According to r2SCAN+rVV10, the reaction Hf(NMe2)4 → Hf(NMe2)3* + NMe2* (dissociative adsorption) on clean Rh(111) (surface cell area 0.99 nm²) (remark: crowded by its periodic images; r2SCAN+rVV10's magnetism here may be an artefact) has a Bader charge of reacting Rh (TS) of -0.18 e, a Bader charge of reacting Hf (TS) of 2.25 e and a Bader charge of reacting N (TS) of -1.07 e.